First-principles data

Task: estimate the DFT-HSE06 result for the H-B pair (Hᵢ–B_{N}) in h-BN (P6₃/mmc, #194) (at the measured lattice, charge 0, spin 1/2, about Cs symmetry, nucleus: B with 3 N at 1.44 to 1.45 Å, 3.96 Å from the atom with the most spin, mean of 2 alike) (remark: in a test radical the isotropic part was over 25% off the all-electron value).
Answer: isotropic hyperfine parameter a for ¹¹B 8.75 MHz and ¹¹B anisotropic hyperfine constant b (A∥ = a + 2b) 1.38 MHz